{"compound": "InAlP2", "space_group": "P-4m2", "system": "substitutional As impurity at the In site (As_In)", "method": "DD-RSH-CAM", "distance from the As atom to its nearest neighbour, P (charge -1) [Å]": 2.43, "displacement of the As atom from the lattice site (charge -1) [Å]": 0.53, "distance from the As atom to its nearest neighbour, P (charge -2) [Å]": 2.39, "displacement of the As atom from the lattice site (charge -2) [Å]": 0.88}